r²SCAN gives Tl₃Ga₉O₂S₁₃ in P6̄ an isochoric specific heat at 298 K of 0.352 J/(g K).